{"formula": "Zn diffusion along the (21-31) twin boundary in hcp Ru", "xc": "RPBE", "remark": "the same calculation in r2SCAN missed its lab check", "Em(Zn_Ru–V_Ru) along [1̄21̄3̄] [eV]": 1.85, "migration barrier of the pair of substitutional Zn and a vacancy on Ru sites (in the plane, perpendicular to [-12-1-3]) [eV]": 1.85, "activation energy for migration of the Zn interstitial or interstitialcy along [1̄21̄3̄] [eV]": 1.18, "migration barrier of the Zn interstitial or interstitialcy (in the plane, perpendicular to [-12-1-3]) [eV]": 1.66}